Calculated properties

La3ZnGa2 [P4/mmm] by DFT (r2SCAN) → heat of formation -0.53 eV per atom
Pb$_{3}$Be$_{2}$S$_{3}$Se$_{2}$ [R-3m, rhombohedral] by r2SCAN+SOC → heat of formation -0.38 eV per atom
Ba2SrMgO [P4/mmm] by SevenNet-0 (machine-learned potential) → heat of formation -1.09 eV per atom
La2ScSbTe6 [Cm] by rVV10 → heat of formation -1.03 eV per atom
post-perovskite MgGeO$_{3}$ [Cmcm, orthorhombic] by DFT-PBEsol → heat of formation -2.10 eV per atom [lab value: MgGeO3 (phase not stated): formation enthalpy -1208.3 kJ/mol (298 K)]
PdLaGe$_{2}$Si [I4mm, tetragonal] by DFT (r2SCAN) → heat of formation -0.72 eV per atom
Pd$_{2}$ZrYSb$_{2}$ [P-3m1, trigonal] by DFT-PBEsol → heat of formation -0.89 eV per atom
Be2ZnCdS4 [Pc] by SevenNet-0 (machine-learned potential) → heat of formation -0.87 eV per atom